rhombohedral Rb3Y3HfSe8 (R-3m) was studied in r²SCAN+rVV10, where its in-plane (ab) hole effective mass equals 0.49 mₑ and its hole effective mass along [001] equals 8.4 mₑ. Within r²SCAN, orthorhombic Na2SeO4 (Cmcm) is found to have a hole effective mass along the a axis of 2.4 mₑ, a hole effective mass along [001] of 3.9 mₑ and a mh* along b of 7.8 mₑ. Within r²SCAN+rVV10, Cs2YAcS4 (P2/m) is found to have an effective hole mass along a direction 16° from the a axis of 0.72 mₑ, a mh* along b of 1.8 mₑ and a hole eff. mass (16° from ab-plane normal) of 3.1 mₑ. Within r²SCAN+rVV10, trigonal BaUNpS6 (P-31c) is found to have an in-plane (ab) hole effective mass of 16 mₑ.